Computed values

| Formula | Symmetry | Case | Functional | Remark | Result |
|---|---|---|---|---|---|
| O vacancy occupied by a single H atom in amorphous In-Ga-Zn-O (In:Ga:Zn = 2:3:1) | - | q = 0, H–Ga = 1.57 Å, nearest O at 2.49 Å from H | DFT-r2SCAN | a learned potential made the glass | Bader charge on H -0.43 e |
| excess hydrogen atom in a-Ti42Si8N50 | - | in one simulation cell, at the energetically most favorable site, 1.91, 1.94 and 2.16 Å from neighboring Ti atoms | DFT-r2SCAN | a learned potential made the glass | H Bader charge -0.64 e; estimated partial volume per H atom 0.2 Å3; max. displacement u_max of the host atoms (reached by Ti) 0.07 Å |
| hydrogen–vacancy complex (one H in V_O) in low-density amorphous InGaZnO4 with ρ = 5.24 g/cm³ | - | charge: 0, H–Zn bonds: 1.71 Å and 1.73 Å, nearest O to H: 2.89 Å | DFT-r2SCAN | a learned potential made the glass | Bader charge on H -0.46 e |
| cubic niobium | Im-3m | vacancy-trapped hydrogen, H at a site neighboring 5 Nb | DFT-r2SCAN | - | Bader charge on H -0.58 e; QTAIM atomic basin volume of H 6.1 Å3 |
| an O vacancy holding one H in amorphous In-Ga oxide (In:Ga = 1:5) | - | charge 0, with H bonded to Ga at 1.65 Å, Ga at 2.05 Å, and 2.52 Å from the nearest O | DFT-r2SCAN | a learned potential made the glass | Bader charge on H -0.47 e |
| Al | Fm-3m | cleavage through a sheet of interstitial H in the (111) plane, 3.63 H per nm² or 1 per 4 primitive cells of the plane, neutral cell, cut between atomic planes 2.30 Å apart, with H on the relaxed surface after cleaving | DFT-r2SCAN | - | Bader charge on H -0.98 e; shortest hydrogen-aluminum distance 1.903 Å; H height above the topmost host atom 0.90 Å |
| an O vacancy holding one H in amorphous In-Ga-Zn oxide (In:Ga:Zn = 2:1:2) | - | charge 0, with H bonded to Ga at 1.66 Å, Zn at 1.68 Å, and 2.79 Å from the nearest O | DFT-r2SCAN | a learned potential made the glass | Bader charge on H -0.47 e |
| hydrogen interstitial (H_i) in amorphous Ga-Zn oxide with Ga:Zn = 5:1 | - | charge: 0, H–Ga bonds: 2.04 Å and 2.14 Å, nearest O to H: 2.00 Å | DFT-r2SCAN | a learned potential made the glass | Bader charge on H -0.11 e |
| interstitial hydrogen in amorphous indium gallium zinc oxide (In:Ga:Zn = 3:1:1) | - | Zn–H–In bridge in charge state 0, Zn–H 1.72 Å, H–In 1.89 Å, min. H···O separation 2.49 Å | DFT-r2SCAN | a learned potential made the glass | Bader charge on H -0.28 e |
| interstitial hydrogen in amorphous indium gallium zinc oxide (In:Ga:Zn = 5:1:6) | - | q = 0, H–Zn = 1.74 Å, nearest O at 2.26 Å from H | DFT-r2SCAN | a learned potential made the glass | Bader charge on H -0.19 e |
| interstitial H in amorphous In-Ga-Zn oxide (In:Ga:Zn = 3:2:1) | - | charge 0, with H bonded to Ga at 1.91 Å, In at 2.43 Å, and 2.13 Å from the nearest O | DFT-r2SCAN | a learned potential made the glass | Bader charge on H -0.12 e |
| O vacancy occupied by a single H atom in amorphous In-Ga-Zn-O (In:Ga:Zn = 1:1:2) | - | Ga–H–Zn bridge in charge state 0, Ga–H 1.55 Å, H–Zn 2.01 Å, min. H···O separation 2.41 Å | DFT-r2SCAN | a learned potential made the glass | Bader charge on H -0.37 e |
| hexagonal tantalum nitride | P-6m2 | H_i diffusion, highest-energy transition state of 3D migration, H neighboring 1 N, host N off-site | DFT-r2SCAN | - | Bader charge on H 0.11 e; QTAIM atomic basin volume of H 1.8 Å3 |
| hydrogen interstitial (H_i) in amorphous In-Zn oxide with In:Zn = 1:2 | - | Zn–H–In bridge in charge state 0, Zn–H 1.69 Å, H–In 2.06 Å, min. H···O separation 2.23 Å | DFT-r2SCAN | a learned potential made the glass | Bader charge on H -0.25 e |
| trigonal ditantalum nitride | P-31m | hydrogen at an interstitial site, energetically preferred site, H with 6 Ta and 2 N neighbors | DFT-r2SCAN | - | Bader charge on H -0.66 e; QTAIM atomic basin volume of H 4.6 Å3 |
| interstitial H in amorphous In-Sn-Zn oxide (In:Sn:Zn = 3:1:2) | - | charge 0, with H bonded to Zn at 1.75 Å, In at 2.37 Å, and 2.25 Å from the nearest O | DFT-r2SCAN | a learned potential made the glass | Bader charge on H -0.12 e |
| O vacancy occupied by a single H atom in amorphous In-Ga-Zn-O (In:Ga:Zn = 1:3:6) | - | charge: 0, H–Zn bonds: 1.62 Å and 1.92 Å, nearest O to H: 2.50 Å | DFT-r2SCAN | a learned potential made the glass | Bader charge on H -0.43 e |
| O vacancy occupied by a single H atom in amorphous In-Ga-Sn-O (In:Ga:Sn = 4:1:1) | - | charge: 0, H–In bonds: 2.00 Å and 2.04 Å, nearest O to H: 2.60 Å | DFT-r2SCAN | a learned potential made the glass | Bader charge on H -0.49 e |
| cubic silicon | Fd-3m | H interstitial at the (111) coherent twin boundary, charge state +1 | r2SCAN (VASP) | - | Q_Bader(H), lowest-energy fault site -0.7 e; distance from H to its nearest Si neighbour at the most energetically favourable site in the fault 1.591 Å; Bader charge on H in the bulk-like region far from the fault -0.7 e; distance from H to its nearest Si neighbor in the bulk-like region far from the fault 1.586 Å |
| cubic platinum | Fm-3m | H_i diffusion, rate-limiting transition state for 3D diffusion, H adjacent to 6 Pt | DFT-r2SCAN | run without spin, though r2SCAN would give the crystal moments | Bader charge on H 0.06 e; QTAIM atomic basin volume of H 2.1 Å3 |